Calculated properties

K2NaTlCa4Re4O20 (Pmma); r2SCAN; density: 4.42 g cm⁻³; E_compound − E_competing phases: 22 meV atom⁻¹; cohesive energy: 5.40 eV per atom
Ba4 Hf1 O6 (R-3c); r2SCAN; density: 6.80 g cm⁻³; E_compound − E_competing phases: 58 meV atom⁻¹; cohesive energy: 5.99 eV per atom
Bi1 Fe1 O4 (P2/c); r2SCAN+U; density: 6.44 g cm⁻³
Br1 C2 Hf1 Nb9 P7 S1 (R3m); r2SCAN+D4; density: 6.82 g cm⁻³; E_compound − E_competing phases: 30 meV atom⁻¹; DOS at EF: 0.23 per eV per atom
Ti2ON (P-62m); r2SCAN; density: 5.03 g cm⁻³; E_compound − E_competing phases: 136 meV atom⁻¹; cohesive energy: 6.49 eV per atom; DOS at EF: 0.54 per eV per atom
BaAcSiO3N (Pnma); r2SCAN; density: 7.11 g cm⁻³; E_compound − E_competing phases: 25 meV atom⁻¹; cohesive energy: 6.23 eV per atom
InVO4 (P-1), no spin; r2SCAN; density: 5.68 g cm⁻³; cohesive energy: 5.28 eV per atom [measured: InVO4 (phase not stated): density = 4.61 g/cm³ (crystalline phase)]
Cl1 F1 Ga3 La4 Si3 (R3m); r2SCAN+rVV10; density: 5.54 g cm⁻³; E_compound − E_competing phases: 66 meV atom⁻¹; cohesive energy: 4.97 eV per atom; DOS at EF: 0.22 per eV per atom